Calculated properties

- ordered Mg0.5Zn0.5O [Cm]: SevenNet-0 (machine-learned potential) volume 12.3 Å³/atom
- Au7GeSi [P3m1]: GGA-PBEsol calculated band gap 0.00 eV
- Sn2Pt2S7Se [Cm], -3% uniaxial strain along [010]: GGA-PBE volume 23.0 Å³/atom
- In2GaAlP4 [Cm]: PET-OMat-S (machine-learned potential) volume 23.5 Å³/atom